Calculated properties

## YZrCo6B4 [P6/mmm]
AM05 results
remark: doubtful: it includes the strain energy of another functional's geometry
formation energy: -0.6 eV per atom

## HfTiO4 [I-4m2, no. 119], neutral oxygen vacancy (next to 1 Hf and 2 Ti), cell size N_atoms = 30
PBEsol+U results
net spin moment of the cell: 2 μB
largest spin moment on one atom: 0.419 μB

## Na6MgO4 [P6_3mc, no. 186], neutral oxygen vacancy (6-fold site), cell size N_atoms = 44
PBE results
largest shift of a host atom: 0.184 Å

## cubic ReO3, oxygen-site fluorine, substitution level 1/24
PBEsol results
remark: doubtful
density of states within about 0.4 eV of the Fermi level: 0.270 states/eV per atom

## ε-Ag3Sn [Pmmn, no. 59]
PBE results
density of states within about 0.4 eV of the Fermi level: 0.283 states/eV per atom

## InSb, (110) thin film, roughly 9 angstroms thick
LDA results
electron affinity: 4.1 eV

## KCu4Se3 [P4/mmm, no. 123], potassium-site cesium, substitution level 1/4
PBEsol results
density of states within about 0.4 eV of the Fermi level: 0.469 states/eV per atom

## 3C-SiC(110) surface, H-capped slab of thickness 6.1 Å
PBE0@PBE results
calculated band gap: 4.1 eV
observed: bulk SiC (3C, F-43m): band gap = 2.2 eV (bulk)

## SnGe5N8 [R-3m, no. 166], nitrogen-site carbon (next to 4 Ge), substitution level 1/16
PBEsol results
substitution energy: 3.0 eV

## PbCaTa2O6 [I-42m], N substituting for O (2-fold site), 16.7% N
PBE results
lattice constant a: 5.620 Å
lattice constant c: 8.291 Å
mean distance from the doped site to its 2 nearest neighbours: 1.995 Å
change in volume per atom: -0.692 %

## MoTe2, sheet
r2SCAN results
lattice constant a: 3.561 Å
height between the outermost atoms: 3.582 Å

## Cs2LiAgCl4 [P4mm]
r2SCAN results
hole mass (harmonic mean over directions): 1.691 m_e